Simulation summary

Calculations on the reaction Mo(CO)5* + H2 → Mo(CO)5(H2) (which leaves the surface) on Mo(CO)6-treated amorphous SiO2 (4.1 OH/nm², Mo(CO)5 adsorbed, CO released) (in-plane cell area 1.45 nm²) with rev-vdW-DF2//r2SCAN+rVV10 (remark: not checked against measurements; one patch of a glass that a learned potential made; the slab has a lower form) yield a surface reaction barrier starting from the adsorbed state of 0.44 eV, a saddle-point energy relative to the isolated reactants of 0.31 eV, a ΔE$_r$ for forming the adsorbed products from the non-interacting reactants of -0.03 eV, a reaction energy from the separated reactants to the separated products of 0.69 eV and a by-product desorption energy of 0.72 eV. With rev-vdW-DF2//r2SCAN+rVV10, we obtain for the reaction SiH4(g) → SiH3* + H* (dissociative adsorption) at the two atoms of one dimer (bare Si and bare Si) on clean strained Si(001)-(2×1), ε$_∥$ = −3.0% (A = 2.22 nm² per surface cell) (remark: r2SCAN+rVV10 missed its lab check on barriers) a barrier height referenced to the adsorbed state of 0.38 eV, an energy of the transition state above the separated reactants of 0.01 eV and a reverse barrier of 1.99 eV.